{"formula": "monoclinic Cu6ZnAl3", "sg": "P21/m", "case": "(001)-oriented surface", "xc": "r2SCAN", "surface energy [J/m2]": 1.4}
{"formula": "rhombohedral SnNb2(CP3O12)(PO4)3", "sg": "R3", "case": "(01-12)-oriented surface", "xc": "r2SCAN", "remark": "may be polar", "surface energy [J/m2]": 0.9}